Simulation summary

With r2SCAN+rVV10, we obtain for a neutral vacant Cl site in Cs₂PtCl₄ (cesium tetrachloroplatinate) [#123] (28-atom cell) a total spin moment m_s of the cell of 1 μ_B and a maximum local spin moment of 0.522 μ_B.
Calculations on a Ba dopant on a Gd site (site 2 of 2) in GdInO₃ (gadolinium indate) [#185] (1 in 6) with GGA-PBEsol yield a total spin moment m_s of the cell of 34 μ_B and a maximum local spin moment of 6.849 μ_B.
With LAK, we obtain for a neutral vacant Ga site (site 1 of 5) in Ga₅AlP₅As [#156] (48-atom cell) (remark: doubtful: the moment doesn't fit the electron count, so bands are partly filled on this k-mesh) a total spin moment m_s of the cell of 1.221 μ_B and a maximum local spin moment of 0.324 μ_B.
Calculations on a Li dopant on a Mg site in MgZrO₃ (magnesium zirconate) [#148] (1 in 8) with r2SCAN+D3(BJ)-ATM yield a total spin moment m_s of the cell of 1 μ_B and a maximum local spin moment of 0.124 μ_B.
Calculations on a Lu dopant on a Ta site in double perovskite strontium aluminum tantalate (1 in 4) with TASK yield a total spin moment m_s of the cell of 2 μ_B and a maximum local spin moment of 0.175 μ_B.
Calculations on a neutral vacant Al site in Mg₄AlNbO₈ [#216] (56-atom cell) with r²SCAN yield a total spin moment m_s of the cell of 3 μ_B and a maximum local spin moment of 0.607 μ_B.
Calculations on a neutral vacant Al site (site 1 of 2) in InAl₃P₂As₂ [#38] (32-atom cell) with LDA (remark: doubtful) yield a total spin moment m_s of the cell of 0.140 μ_B and a maximum local spin moment of 0.030 μ_B.
Calculations on a Fe dopant on a Ni site in NiAgAl₂ [#123] (1 in 8) with OFR2 (remark: doubtful) yield a total spin moment m_s of the cell of 1.731 μ_B.
Calculations on a vanadium dopant on a Bi site in Ba₂BiTaO₆ [#12] (1 in 4) with r²SCAN yield a total spin moment m_s of the cell of 2 μ_B and a maximum local spin moment of 1.622 μ_B.
Calculations on Sb substituting for Te in Ra2TeF2 [I4/mmm] (1 in 5) with LDA yield a total spin moment m_s of the cell of 1 μ_B and a maximum local spin moment of 0.506 μ_B.
Calculations on a Ga dopant on a Pb site in LiPbBr₃ [#11] (1 in 6) with r²SCAN yield a total spin moment m_s of the cell of 1 μ_B and a maximum local spin moment of 0.379 μ_B.
With PBEsol+U, we obtain for a Mn dopant on a Zn site in MgCdZn₂O₄ [#38] (1 in 8) a total spin moment m_s of the cell of 5 μ_B and a maximum local spin moment of 4.560 μ_B.